the gas-phase ligand exchange TiCpCl3 + Al(CH3)3 → Ti(CH3)Cl3 + Al(CH3)2Cp; PW6B95-D3(BJ)//ωB97X-D3(BJ) (remark: not checked against measurements; a lower saddle may exist); enthalpy of the singlet transition state for step 2 of 2 relative to the separated reactants at 298 K 115.1 kJ/mol
the gas-phase oxidative addition Ru(CH2CHCHCH2)(CO)2 + CH4 → RuH(CH2CHCHCH2)(CH3)(CO)2; ωB97M-V//ωB97X-D3(BJ) (remark: this method missed its lab check on activation energies); enthalpy of the singlet transition state for step 1 of 2 relative to the separated reactants at 298 K 45.4 kJ/mol
gas-phase silylation Ni(CH2CHCH2)Cp + Si2Cl6 → Ni(SiCl3)Cp + SiCl3CH2CHCH2; ωB97M-V//ωB97X-D3(BJ) (remark: not checked against measurements; a far lower saddle may exist); enthalpy of the singlet transition state for step 1 of 2 relative to the separated reactants at 298 K 127.7 kJ/mol
gas-phase addition reaction between Nb((CH₃)₃CN)(N(CH₃)₂)3 and BCl₃ that gives Nb(BCl₂NC(CH₃)₃)(N(CH₃)₂)3Cl; ωB97M-V//ωB97X-D3(BJ) (remark: not checked against measurements); enthalpy of the singlet transition state for step 1 of 2 relative to the separated reactants at 298 K -8.5 kJ/mol
the gas-phase protolysis MoCp2Cl2 + N2H4 → Mo(NH2NH)Cp2Cl + HCl; ωB97M-V//ωB97X-D3(BJ) (remark: this method missed its lab check on activation energies); enthalpy of the singlet transition state for step 2 of 2 relative to the separated reactants at 298 K 43.2 kJ/mol
WOCl₄ + Ga(CH₃)₃ → WO(CH₃)Cl₃ + Ga(CH₃)₂Cl (gas-phase ligand exchange); PBE0-D3(BJ)//ωB97X-D3(BJ) (remark: not checked against measurements; one step's saddle wasn't found in DFT); enthalpy of the singlet transition state for step 2 of 2 relative to the separated reactants at 298 K -2.2 kJ/mol
the gas-phase ligand exchange MoO2(acac)2 + AlCl3 → MoO2(acac)Cl + Al(acac)Cl2, acac: acetylacetonate; PBE0-D3(BJ)//ωB97X-D3(BJ) (remark: not checked against measurements; part of the path wasn't followed, so the barrier may be higher); enthalpy barrier at 298 K for the singlet channel relative to the free reactants -94.1 kJ/mol
gas-phase protolysis Ti(N(CH3)2)3Cp + HCOOH → Ti(N(CH3)2)2(HCOO)Cp + HN(CH3)2; PBE0-D3(BJ)//ωB97X-D3(BJ) (remark: the same calculation in ωB97M-V missed its lab check on activation energies; a lower saddle may exist); enthalpy of the singlet transition state for step 1 of 2 relative to the separated reactants at 298 K -56.7 kJ/mol
abstraction reaction HfI₄ + SiCl₃ → HfI₃ + SiCl₃I in the gas phase; PW6B95-D3(BJ)//ωB97X-D3(BJ) (remark: the same calculation in ωB97M-V missed its lab check on activation energies; the saddle lies below the separated products; part of the path wasn't followed, so the barrier may be higher; strong spin-orbit coupling is left out); transition-state enthalpy at 298 K (relative to the separated reactants, doublet path) 12.3 kJ/mol
gas-phase ligand exchange Ti(N(CH3)2)2Cl2 + Al(CH3)3 → Ti(N(CH3)2)2(CH3)Cl + Al(CH3)2Cl; PBE0-D3(BJ)//ωB97X-D3(BJ) (remark: not checked against measurements); enthalpy of the singlet transition state for step 1 of 2 relative to the separated reactants at 298 K -25.5 kJ/mol
ReF₆ + BH₃ → ReHF₅ + BH₂F (gas-phase ligand exchange); r2SCAN-D4//ωB97X-D3(BJ) (remark: not checked against measurements; strong spin-orbit coupling is left out); transition-state enthalpy at 298 K relative to the separated reactants, doublet path, step 2 of 2 -32.6 kJ/mol
MoH(O)₂Br + AlH₃ → MoH₂(O)₂ + AlH₂Br (gas-phase ligand exchange); PW6B95-D3(BJ)//ωB97X-D3(BJ) (remark: not checked against measurements); enthalpy of the singlet transition state for step 2 of 2 relative to the separated reactants at 298 K -130.0 kJ/mol
gas-phase reaction Ru(C2H5)Cp(CO)2 + Si(O)(OSiH3)2 → Ru(OSi(OSiH3)2(CH2CH3))Cp(CO)2, second reactant: a molecular model of a silanone, which is an Si=O; surface modeled: silica; r2SCAN-D4//ωB97X-D3(BJ) (remark: not checked against measurements); enthalpy of the singlet transition state for step 1 of 2 relative to the separated reactants at 298 K 2.7 kJ/mol
gas-phase ligand metathesis Ta(N(CH₃)₂)5 + SiH₂Cl₂ → TaH(N(CH₃)₂)4 + SiHCl₂N(CH₃)₂; PW6B95-D3(BJ)//ωB97X-D3(BJ) (remark: not checked against measurements); enthalpy of the singlet transition state for step 1 of 2 relative to the separated reactants at 298 K -0.4 kJ/mol
gas-phase reaction Mo(CH₂CHCH₂)₄ + HCl → Mo(CH₂CHCH₂)₃Cl + CH₃CHCH₂; PBE0-D3(BJ)//ωB97X-D3(BJ) (remark: the same calculation in ωB97M-V missed its lab check on activation energies); enthalpy of the singlet transition state for step 1 of 2 relative to the separated reactants at 298 K 72.1 kJ/mol
the gas-phase ligand exchange Mo(CH3)3F3 + Al(CH3)3 → Mo(CH3)4F2 + Al(CH3)2F; PBE0-D3(BJ)//ωB97X-D3(BJ) (remark: not checked against measurements); enthalpy of the singlet transition state for step 2 of 2 relative to the separated reactants at 298 K -72.9 kJ/mol
formation of Ru(NH₂)₂Cl₂(CO)₂ from RuCl₂(CO)₂ and N₂H₄ by gas-phase oxidative addition; PBE0-D3(BJ)//ωB97X-D3(BJ) (remark: the same calculation in ωB97M-V missed its lab check on activation energies; spin-contaminated); enthalpy of the singlet transition state for step 2 of 2 relative to the separated reactants at 298 K 36.3 kJ/mol
gas-phase protolysis Pt(CH3)2CpCl + HCl → Pt(CH3)CpCl2 + CH4; PW6B95-D3(BJ)//ωB97X-D3(BJ) (remark: the same calculation in ωB97M-V missed its lab check on activation energies); enthalpy of the singlet transition state for step 1 of 2 relative to the separated reactants at 298 K 127.2 kJ/mol
WBr₅ + BCl₃ → WBr₄Cl + BBrCl₂ (gas-phase ligand exchange); PBE0-D3(BJ)//ωB97X-D3(BJ) (remark: not checked against measurements; strong spin-orbit coupling is left out); transition-state enthalpy at 298 K relative to the separated reactants, doublet path, step 1 of 2 2.0 kJ/mol
gas-phase silylation Rh(hfac)(CO)2 + SiH2Cl2 → Rh(SiHCl2)(CO)2 + Hhfac, Hhfac: hexafluoroacetylacetone (enol), hfac: hexafluoroacetylacetonate; PBE0-D3(BJ)//ωB97X-D3(BJ) (remark: not checked against measurements); enthalpy of the singlet transition state for step 1 of 2 relative to the separated reactants at 298 K 42.9 kJ/mol
gas-phase reaction CoCp(CO)2 + Si(OCH3)(OSiH3)3 → Co(CH3O)(CO)2 + Si(OSiH3)3(cyclo[CHCHCHCHCH]), second reactant: a molecular model of a methoxy group; surface modeled: silica; r2SCAN-D4//ωB97X-D3(BJ) (remark: not checked against measurements); enthalpy of the singlet transition state for step 1 of 2 relative to the separated reactants at 298 K 176.1 kJ/mol
gas-phase reaction Ru(cyclo[CHCHCHCHN])(EtCp) + Si(CH3)(OSiH3)3 → Ru(cyclo[CHCHCHCHN])(CH3) + Si(OSiH3)3(cyclo[C(CH2CH3)CHCHCHCH]), second reactant: a molecular model of a methyl; surface modeled: a low-k organosilicate; PBE0-D3(BJ)//ωB97X-D3(BJ) (remark: not checked against measurements); enthalpy of the singlet transition state for step 2 of 2 relative to the separated reactants at 298 K 294.6 kJ/mol
the gas-phase ligand exchange Ni(Me-amd)2 + SiH2Cl2 → Ni(Me-amd)Cl + SiH2ClN(C(CH3)(NCH3))(CH3), Me-amd: N,N'-dimethylacetamidinate; ωB97M-V//ωB97X-D3(BJ) (remark: not checked against measurements; the saddle lies below the separated products; spin-contaminated; part of the path wasn't followed, so the barrier may be higher); enthalpy barrier at 298 K for the singlet channel relative to the free reactants -31.5 kJ/mol
homogeneous gas reaction RhCl₃ + SiHCl → Rh(SiHCl₂)Cl₂ (bond insertion); CCSD(T)//ωB97X-D3(BJ) (remark: the same calculation in ωB97M-V missed its lab check on activation energies; a ground state's spin is unsure; its basis overbinds saddles with such heavy atoms, so the barrier is probably too low); enthalpy of the singlet transition state for step 2 of 2 relative to the separated reactants at 298 K -372.0 kJ/mol
the gas-phase silylation Cu(dmap)2 + SiH2Cl2 → Cu(SiHCl2)(dmap) + Hdmap, Hdmap: 1-dimethylamino-2-propanol, dmap: 1-dimethylamino-2-propoxide; PW6B95-D3(BJ)//ωB97X-D3(BJ) (remark: not checked against measurements); transition-state enthalpy at 298 K relative to the separated reactants, doublet path, step 1 of 2 31.2 kJ/mol
gas-phase protolysis MoCp2Cl2 + N2H4 → Mo(NH2NH)CpCl2 + CpH; r2SCAN-D4//ωB97X-D3(BJ) (remark: the same calculation in ωB97M-V missed its lab check on activation energies; a far lower saddle may exist); relative enthalpy of the triplet transition state for step 1 of 2 at 298 K (separated reactants = 0) 52.6 kJ/mol
the gas-phase insertion MoO2Cl2 + GeH2 → MoO2(GeH2Cl)Cl; PBE0-D3(BJ)//ωB97X-D3(BJ) (remark: the same calculation in ωB97M-V missed its lab check on activation energies); enthalpy of the singlet transition state for step 2 of 2 relative to the separated reactants at 298 K -140.4 kJ/mol
vapor-phase addition of HCHO to MoO₂(C5H7O2)2 to form Mo(HCOO)(C5H7O2)2(OH), acac: acetylacetonate; PW6B95-D3(BJ)//ωB97X-D3(BJ) (remark: not checked against measurements); relative enthalpy of the triplet transition state for step 2 of 2 at 298 K (separated reactants = 0) 160.3 kJ/mol
gas-phase ligand exchange Ni(CH2CHCH2)Cp + SiH2I2 → NiCpI + SiH2ICH2CHCH2; ωB97M-V//ωB97X-D3(BJ) (remark: not checked against measurements; part of the path wasn't followed, so the barrier may be higher); enthalpy of the singlet transition state for step 1 of 2 relative to the separated reactants at 298 K 82.7 kJ/mol
the gas-phase ligand exchange MoCp2Cl2 + AlCl3 → MoCpCl3 + AlCpCl2; PW6B95-D3(BJ)//ωB97X-D3(BJ) (remark: not checked against measurements; spin-contaminated); enthalpy of the singlet transition state for step 2 of 2 relative to the separated reactants at 298 K 65.8 kJ/mol
gas-phase reaction PtF₆ + CH₃CH₂OH → Pt(CH₃CH₂O)F₅ + HF; PW6B95-D3(BJ)//ωB97X-D3(BJ) (remark: the same calculation in ωB97M-V missed its lab check on activation energies; strong spin-orbit coupling is left out); relative enthalpy of the triplet transition state for step 2 of 2 at 298 K (separated reactants = 0) -48.2 kJ/mol
HfI₄ + BCl₃ → HfClI₃ + BCl₂I (gas-phase ligand exchange); r2SCAN-D4//ωB97X-D3(BJ) (remark: not checked against measurements); enthalpy of the singlet transition state for step 2 of 2 relative to the separated reactants at 298 K 31.6 kJ/mol